r2SCAN on r2SCAN+rVV10 geometries predicts that intact adsorbed AlEt3 on amorphous Al2O3 bearing 7.2 fluorine atoms per square nanometer (coverage 0.90 × 10¹⁴ cm⁻²) (remark: one small patch, and a learned potential made the glass; the surface is metastable, as it has a lower form; partly dissociated, with a bond stretched by over 18%; a bond of the surface opens) has an adsorbate-induced VL shift vs. the surface before adsorption of -0.83 eV.
r2SCAN on r2SCAN+rVV10 geometries predicts that reacted CO2 (inserted into a surface Si-O bond) on amorphous SiO2 after drying, with 1.4 free OH/nm² and exposed, strained Si centers (coverage 0.69 × 10¹⁴ cm⁻²) (remark: one small patch, and a learned potential made the glass; the surface is metastable, as it has a lower form; other products may be lower) has an adsorbate-induced VL shift vs. the surface before adsorption of 0.50 eV.
r2SCAN on r2SCAN+rVV10 geometries gives intact adsorbed AlCl3 on dimerized Si(100) (2×1) fully covered by OH/H pairs, one per dimer, with the OH groups in line along one side of the row (coverage 0.85 × 10¹⁴ cm⁻²) an adsorbate-induced VL shift vs. the surface before adsorption of 0.95 eV.
r2SCAN on r2SCAN+rVV10 geometries gives reacted Ta(NMe2)5 (turned into C10H31N5Ta (with H from the slab, on Hf and O)) on hydroxylated monoclinic HfO2(-111), with 2.3 terminal OH and 2.3 bridging OH per nm² (coverage 0.76 per nm²) (remark: other products may be lower) an adsorbate-induced VL shift vs. the surface before adsorption of -0.54 eV.
r2SCAN on r2SCAN+rVV10 geometries predicts that the adsorbed product of the step O-H* + HfCl4 → O-HfCl3* + HCl on amorphous InGaZnO4 with a surface OH density of 6.9 nm⁻² (coverage 0.86 × 10¹⁴ cm⁻²) (remark: one small patch, and a learned potential made the glass; the surface is metastable, as it has a lower form; the product may have lower forms) has an adsorbate-induced VL shift vs. the surface before adsorption of 0.40 eV.
r2SCAN on r2SCAN+rVV10 geometries predicts that reacted AlMe2Cl (split into Al (on N), 2 × CH3 (on Si) and Cl (on Si)) on bare β-Si3N4 (0001) surface (coverage 0.67 × 10¹⁴ cm⁻²) (remark: the surface is metastable, as it has a lower form; other products may be lower) has an adsorbate-induced VL shift vs. the surface before adsorption of -0.32 eV.